Calculated properties

When the pre-reaction complex of the gas-phase ligand exchange Pt(CH₃)₂(CO)₂ + AlCl₃ → Pt(CH₃)Cl(CO)₂ + Al(CH₃)Cl₂ (spin singlet) is calculated with PW6B95-D3(BJ)//ωB97X-D3(BJ) (remark: not checked against measurements), the enthalpy relative to the separated reactants at 298 K is -75.7 kJ mol⁻¹.